hexagonal B<sub>11</sub>SiZr<sub>6</sub> [P-62m] (spin-orbit: if heavy) was studied in phonons alone in r2SCAN, at 300 K, where its phonon-limited resistivity at 300 K equals 7.41 μΩ cm and its mean free path of electrons at 300 K in r2SCAN, with any correction for spin-orbit coupling equals 21.2 nm.

Within DFT (r2SCAN), the tetragonal carbon dioxide (1 0 3) surface [P4<sub>2</sub>/mnm] is found to have a surface energy of 0.06 J/m².

cubic Bi<sub>3</sub>LuSr<sub>3</sub> [P2<sub>1</sub>3] (temperature: 600, bands: hse06, carriers: electrons, doping: 19) was studied in r2SCAN's bands fitted to HSE06's (with spin-orbit coupling), where its band gap of the bands used, in HSE06 with spin-orbit coupling equals 0.43 eV.

Within phonons alone in r2SCAN, at 300 K, tetragonal CuPd<sub>5</sub>Zn<sub>3</sub> [I4mm] (spin-orbit: if heavy) is found to have a phonon-limited resistivity at 300 K in r2SCAN, with any correction for spin-orbit coupling of 3.73 μΩ cm and a mean free path of electrons at 300 K in r2SCAN, with any correction for spin-orbit coupling of 36.9 nm.

tetragonal AlGeInSb<sub>4</sub>Zn [I-4] was studied in hybrid DFT (HSE06), where its computed band gap equals 0.65 eV.

Within DFT (PBEsol), cubic Hf<sub>3</sub>O<sub>8</sub>Ti [P-43m] is found to have a bulk modulus of 235 GPa.

Within r2SCAN+D4, the triclinic BC<sub>2</sub>F<sub>13</sub>OSe (2 0 1) surface [P1] is found to have a surface energy of 0.07 J/m².

Within DFT (r2SCAN), orthorhombic CdSb<sub>2</sub>Zn [Pca2<sub>1</sub>] is found to have a volume of 26.9 Å³ per atom.